First-principles data

Formula  System  Method  Remark  Result
gaseous Sn(OAc)2  name: bis(acetato)tin  G0W0@ωB97X-D3(BJ)//ωB97X-D3(BJ)  not checked against measurements  binding energy of the occupied level numbered 2 from the HOMO, degenerate sets counted once 11.0 eV; binding energy of the occupied level numbered 3 from the HOMO, degenerate sets counted once 11.3 eV; binding energy of the occupied level numbered 4 from the HOMO, degenerate sets counted once 11.8 eV; binding energy of the occupied level numbered 5 from the HOMO, degenerate sets counted once 14.0 eV; binding energy of the occupied level numbered 6 from the HOMO, degenerate sets counted once 14.5 eV; binding energy of the occupied level numbered 7 from the HOMO, degenerate sets counted once 14.5 eV
gaseous InOBr  name: bromooxoindium  G0W0@ωB97X-D3(BJ)//ωB97X-D3(BJ)  not checked against measurements  binding energy of the occupied level numbered 2 from the HOMO, degenerate sets counted once 11.2 eV; binding energy of the occupied level numbered 3 from the HOMO, degenerate sets counted once 12.0 eV; binding energy of the occupied level numbered 4 from the HOMO, degenerate sets counted once 14.2 eV; binding energy of the occupied level numbered 5 from the HOMO, degenerate sets counted once 23.6 eV; binding energy of the occupied level numbered 6 from the HOMO, degenerate sets counted once 25.1 eV; binding energy of the occupied level numbered 7 from the HOMO, degenerate sets counted once 26.1 eV
gaseous SbCl2(OMe)  name: dichloro(methoxo)antimony  G0W0@ωB97X-D3(BJ)//ωB97X-D3(BJ)  not checked against measurements  binding energy of the occupied level numbered 2 from the HOMO, degenerate sets counted once 11.1 eV; binding energy of the occupied level numbered 3 from the HOMO, degenerate sets counted once 11.6 eV; binding energy of the occupied level numbered 4 from the HOMO, degenerate sets counted once 11.6 eV; binding energy of the occupied level numbered 5 from the HOMO, degenerate sets counted once 11.9 eV; binding energy of the occupied level numbered 6 from the HOMO, degenerate sets counted once 12.5 eV; binding energy of the occupied level numbered 7 from the HOMO, degenerate sets counted once 12.7 eV
gaseous GaHEt2  name: diethylhydridogallium  G0W0@ωB97X-D3(BJ)//ωB97X-D3(BJ)  not checked against measurements  binding energy of the occupied level numbered 2 from the HOMO, degenerate sets counted once 10.0 eV; binding energy of the occupied level numbered 3 from the HOMO, degenerate sets counted once 12.4 eV; binding energy of the occupied level numbered 4 from the HOMO, degenerate sets counted once 12.8 eV; binding energy of the occupied level numbered 5 from the HOMO, degenerate sets counted once 13.5 eV; binding energy of the occupied level numbered 6 from the HOMO, degenerate sets counted once 14.5 eV; binding energy of the occupied level numbered 7 from the HOMO, degenerate sets counted once 15.1 eV
gaseous GaH3(PH3)  name: trihydrido(phosphine)gallium  G0W0@ωB97X-D3(BJ)//ωB97X-D3(BJ)  not checked against measurements  binding energy of the occupied level numbered 2 from the HOMO, degenerate sets counted once 11.2 eV; binding energy of the occupied level numbered 3 from the HOMO, degenerate sets counted once 15.2 eV; binding energy of the occupied level numbered 4 from the HOMO, degenerate sets counted once 15.3 eV; binding energy of the occupied level numbered 5 from the HOMO, degenerate sets counted once 22.3 eV; binding energy of the occupied level numbered 6 from the HOMO, degenerate sets counted once 25.1 eV
gaseous AlMe(NH2)2  name: diamido(methyl)aluminium  G0W0@ωB97X-D3(BJ)//ωB97X-D3(BJ)  not checked against measurements  binding energy of the occupied level numbered 2 from the HOMO, degenerate sets counted once 10.2 eV; binding energy of the occupied level numbered 3 from the HOMO, degenerate sets counted once 10.8 eV; binding energy of the occupied level numbered 4 from the HOMO, degenerate sets counted once 13.2 eV; binding energy of the occupied level numbered 5 from the HOMO, degenerate sets counted once 13.8 eV; binding energy of the occupied level numbered 6 from the HOMO, degenerate sets counted once 13.9 eV; binding energy of the occupied level numbered 7 from the HOMO, degenerate sets counted once 15.2 eV
gaseous GaMe2(nPr)  name: dimethyl(propyl)gallium  G0W0@ωB97X-D3(BJ)//ωB97X-D3(BJ)  not checked against measurements  binding energy of the occupied level numbered 2 from the HOMO, degenerate sets counted once 9.7 eV; binding energy of the occupied level numbered 3 from the HOMO, degenerate sets counted once 12.0 eV; binding energy of the occupied level numbered 4 from the HOMO, degenerate sets counted once 12.0 eV; binding energy of the occupied level numbered 5 from the HOMO, degenerate sets counted once 12.7 eV; binding energy of the occupied level numbered 6 from the HOMO, degenerate sets counted once 13.6 eV; binding energy of the occupied level numbered 7 from the HOMO, degenerate sets counted once 13.8 eV
gaseous InH3(AsH3)  name: (arsine)trihydridoindium  G0W0@ωB97X-D3(BJ)//ωB97X-D3(BJ)  not checked against measurements  binding energy of the occupied level numbered 2 from the HOMO, degenerate sets counted once 10.9 eV; binding energy of the occupied level numbered 3 from the HOMO, degenerate sets counted once 14.3 eV; binding energy of the occupied level numbered 4 from the HOMO, degenerate sets counted once 14.4 eV; binding energy of the occupied level numbered 5 from the HOMO, degenerate sets counted once 21.9 eV; binding energy of the occupied level numbered 6 from the HOMO, degenerate sets counted once 23.7 eV
gaseous GaF2(OH)  name: difluoro(hydroxo)gallium  G0W0@ωB97X-D3(BJ)//ωB97X-D3(BJ)  not checked against measurements  binding energy of the occupied level numbered 2 from the HOMO, degenerate sets counted once 13.6 eV; binding energy of the occupied level numbered 3 from the HOMO, degenerate sets counted once 14.8 eV; binding energy of the occupied level numbered 4 from the HOMO, degenerate sets counted once 15.3 eV; binding energy of the occupied level numbered 5 from the HOMO, degenerate sets counted once 15.8 eV; binding energy of the occupied level numbered 6 from the HOMO, degenerate sets counted once 16.9 eV; binding energy of the occupied level numbered 7 from the HOMO, degenerate sets counted once 18.4 eV
gaseous SnBr2  name: tin dibromide  G0W0@ωB97X-D3(BJ)//ωB97X-D3(BJ)  not checked against measurements  binding energy of the occupied level numbered 2 from the HOMO, degenerate sets counted once 10.3 eV; binding energy of the occupied level numbered 3 from the HOMO, degenerate sets counted once 10.6 eV; binding energy of the occupied level numbered 4 from the HOMO, degenerate sets counted once 11.3 eV; binding energy of the occupied level numbered 5 from the HOMO, degenerate sets counted once 12.1 eV; binding energy of the occupied level numbered 6 from the HOMO, degenerate sets counted once 15.6 eV; binding energy of the occupied level numbered 7 from the HOMO, degenerate sets counted once 23.7 eV
gaseous Al(iBu)  name: isobutylaluminium  G0W0@ωB97X-D3(BJ)//ωB97X-D3(BJ)  not checked against measurements  binding energy of the occupied level numbered 2 from the HOMO, degenerate sets counted once 11.4 eV; binding energy of the occupied level numbered 3 from the HOMO, degenerate sets counted once 11.8 eV; binding energy of the occupied level numbered 4 from the HOMO, degenerate sets counted once 11.9 eV; binding energy of the occupied level numbered 5 from the HOMO, degenerate sets counted once 12.6 eV; binding energy of the occupied level numbered 6 from the HOMO, degenerate sets counted once 13.0 eV; binding energy of the occupied level numbered 7 from the HOMO, degenerate sets counted once 13.9 eV
gaseous [InCl3]2  name: indium trichloride dimer  G0W0@ωB97X-D3(BJ)//ωB97X-D3(BJ)  not checked against measurements  binding energy of the occupied level numbered 2 from the HOMO, degenerate sets counted once 12.3 eV; binding energy of the occupied level numbered 3 from the HOMO, degenerate sets counted once 12.6 eV; binding energy of the occupied level numbered 4 from the HOMO, degenerate sets counted once 13.2 eV; binding energy of the occupied level numbered 5 from the HOMO, degenerate sets counted once 13.9 eV; binding energy of the occupied level numbered 6 from the HOMO, degenerate sets counted once 14.1 eV; binding energy of the occupied level numbered 7 from the HOMO, degenerate sets counted once 14.3 eV
gaseous ZnBr2  name: zinc dibromide  G0W0@ωB97X-D3(BJ)//ωB97X-D3(BJ)  not checked against measurements  binding energy of the occupied level numbered 2 from the HOMO, degenerate sets counted once 11.4 eV; binding energy of the occupied level numbered 3 from the HOMO, degenerate sets counted once 12.1 eV; binding energy of the occupied level numbered 4 from the HOMO, degenerate sets counted once 13.4 eV; binding energy of the occupied level numbered 5 from the HOMO, degenerate sets counted once 18.7 eV; binding energy of the occupied level numbered 6 from the HOMO, degenerate sets counted once 18.8 eV; binding energy of the occupied level numbered 7 from the HOMO, degenerate sets counted once 24.1 eV
gaseous In(NMe2)  name: (dimethylamido)indium  G0W0@ωB97X-D3(BJ)//ωB97X-D3(BJ)  not checked against measurements  binding energy of the occupied level numbered 2 from the HOMO, degenerate sets counted once 8.5 eV; binding energy of the occupied level numbered 3 from the HOMO, degenerate sets counted once 12.0 eV; binding energy of the occupied level numbered 4 from the HOMO, degenerate sets counted once 12.7 eV; binding energy of the occupied level numbered 5 from the HOMO, degenerate sets counted once 13.5 eV; binding energy of the occupied level numbered 6 from the HOMO, degenerate sets counted once 14.6 eV; binding energy of the occupied level numbered 7 from the HOMO, degenerate sets counted once 15.0 eV
gaseous GaMe2(vinyl)  name: dimethyl(vinyl)gallium  G0W0@ωB97X-D3(BJ)//ωB97X-D3(BJ)  not checked against measurements  binding energy of the occupied level numbered 2 from the HOMO, degenerate sets counted once 10.2 eV; binding energy of the occupied level numbered 3 from the HOMO, degenerate sets counted once 13.1 eV; binding energy of the occupied level numbered 4 from the HOMO, degenerate sets counted once 13.7 eV; binding energy of the occupied level numbered 5 from the HOMO, degenerate sets counted once 14.0 eV; binding energy of the occupied level numbered 6 from the HOMO, degenerate sets counted once 14.2 eV; binding energy of the occupied level numbered 7 from the HOMO, degenerate sets counted once 15.6 eV